Computed values

rev-vdW-DF2 gives Rh(acac)(CO)2 adsorbed on Rh(111) precovered with 3.8 CO per nm² (1.57 nm² cell, acac: acetylacetonate) a longest rhodium-carbon bond length in the adsorbate of 2.05 Å.